Computed values

Calculations on Y6Sb3AsSe2 (C2) with revTPSS yield an electronic density of states near the Fermi level (within about 0.4 eV) of 0.310 states/eV per atom.
With PBEsol, we obtain for Ta4Mo (P-1) an electronic density of states near the Fermi level (within about 0.4 eV) of 1.015 states/eV per atom.
With optB88-vdW, we obtain for nine-layer rhombohedral BaRuO3 (remark: doubtful: the average over energy may be far from the value at the Fermi level itself, and can even change the other way) an electronic density of states near the Fermi level (within about 0.4 eV) of 0.628 states/eV per atom.
With r²SCAN, we obtain for Nb2PtAl3 (P6_3/mmc) an electronic density of states near the Fermi level (within about 0.4 eV) of 0.391 states/eV per atom.
With HSE06+D3(BJ), we obtain for Ti3Se2 (I4/mmm) an electronic density of states near the Fermi level (within about 0.4 eV) of 0.334 states/eV per atom and a maximum phonon frequency at Γ (simulation cell) of 357.7 cm⁻¹.
Calculations on ZrW2N3 (R32) (fixed TiW2N3 cell) with HSE06 yield an electronic density of states near the Fermi level (within about 0.4 eV) of 0.278 states/eV per atom.
With PBEsol, we obtain for KPrS2 (R-3m) an electronic density of states near the Fermi level (within about 0.4 eV) of 1.375 states/eV per atom, an electron spin polarization in an energy window around E_F of 99.98 % and a largest on-site spin moment of 1.977 μ_B.
With WC, we obtain for Hf6W3Pd2Au (Cmmm) an electronic density of states near the Fermi level (within about 0.4 eV) of 0.726 states/eV per atom.
With r2SCAN-L, we obtain for CuCd2 (Fm-3m) an electronic density of states near the Fermi level (within about 0.4 eV) of 0.394 states/eV per atom.
With TASK, we obtain for ordered RhAsTe0.75S0.25 (Cm) an electronic density of states near the Fermi level (within about 0.4 eV) of 0.101 states/eV per atom.
Calculations on W3S8O (Cmmm) (at 8 GPa) with r2SCAN-L yield an electronic density of states near the Fermi level (within about 0.4 eV) of 0.503 states/eV per atom.
With TPSS, we obtain for Ti3NbPt2 (P4/mmm) an electronic density of states near the Fermi level (within about 0.4 eV) of 1.181 states/eV per atom.
With LDA, we obtain for Ti8CN (Fm-3m) an electronic density of states near the Fermi level (within about 0.4 eV) of 1.209 states/eV per atom.
Calculations on BaCdCu2O4 (Cmmm) with HSE06 yield an electronic density of states near the Fermi level (within about 0.4 eV) of 0.292 states/eV per atom, an isotropic shear modulus μ (Hill approximation) of 29.95 GPa, a Young's modulus (Voigt–Reuss–Hill average) of 79.32 GPa, a maximum phonon frequency at Γ (simulation cell) of 568.9 cm⁻¹, a Hill-averaged Poisson ratio of 0.324 and a polycrystalline longitudinal sound velocity of 4.506 km/s.
With MGGAC, we obtain for Ba2Pt (R-3m) an electronic density of states near the Fermi level (within about 0.4 eV) of 0.669 states/eV per atom.
Calculations on Ir2PbGe (P-6m2) with r²SCAN (remark: doubtful) yield an electronic density of states near the Fermi level (within about 0.4 eV) of 0.408 states/eV per atom.